DFT results

## Zr2Rh3Zn2 [C2/m]
DFT (r2SCAN) results
mean atomic volume: 16.3 A^3/atom